Na4CdU3N8 (R-3m), Ni on U's site by r2SCAN with HSE06 band edges => charge-state transition level (+/0) referenced to the VBM 0.79 eV, donor ionization energy (+/0) 1.48 eV
Bi2Se2S (R3m), V on Bi's site, site 3a at 0 0 0.2 by DFT-HSE06 => charge-state transition level (2+/+) referenced to the VBM 0.05 eV, charge-state transition level (2+/+) under the CBM 1.06 eV, charge-state transition level (+/0) referenced to the VBM 0.16 eV, donor ionization energy (+/0) 0.95 eV, acceptor ionization energy (0/-) 0.75 eV, charge-state transition level (0/-) under the CBM 0.36 eV
GeAsSe (C2/m), Cl_Se defect by DFT-HSE06 (remark: further charges may be stable) => charge-state transition level (+/-) referenced to the VBM 0.72 eV, charge-state transition level (+/-) under the CBM 0.37 eV
SrCuSF (P4/nmm), substitutional vanadium on the Cu site by r2SCAN with HSE06 band edges (remark: further charges may be stable) => charge-state transition level (2+/+) referenced to the VBM 0.86 eV, charge-state transition level (2+/+) under the CBM 2.01 eV
YCuTe₂ (P3m1), Ni_Cu defect by DD-RSH-CAM => charge-state transition level (+/0) referenced to the VBM 0.26 eV, donor ionization energy (+/0) 0.94 eV
monoclinic HfO2 (P21/c), N on O's site, site 4e at 0.43 0.17 0.66 by r2SCAN with HSE06 band edges => charge-state transition level (3+/2+) referenced to the VBM 1.10 eV
BaSi6ON8 (Imm2), Mn on Si's site, site 8e at 0.2 0.34 0.97 by r2SCAN with HSE06 band edges => charge-state transition level (+/0) referenced to the VBM 1.73 eV, donor ionization energy (+/0) 3.89 eV
Cs₂Ni₃S₄ (P6₃/mmc), Sᵢ defect by DFT-HSE06 (remark: further charges may be stable) => acceptor ionization energy (0/-) 1.92 eV, charge-state transition level (0/-) under the CBM 0.46 eV